DFT-PBEsol run on tetragonal AgNbO3 finished: lattice constant a = 5.495 Å, c-axis lattice parameter = 3.949 Å, theoretical density = 6.929 g/cm³, average nearest-neighbour interatomic distance = 2.083 Å, shortest bond length from O to its first coordination sphere = 1.975 Å, longest center-to-vertex distance in the O coordination polyhedron = 1.992 Å [measured: a = 5.582, c = 3.959 Å (tetragonal P4/mbm, 733 K); AgNbO3 (perovskite type): density 6.782 g/cm³ (X-ray cell volume)]
DFT-PBEsol run on Nb4CP3 [Pmmm], pressurized to 10 GPa finished: atomic volume = 14.1 Å^3/atom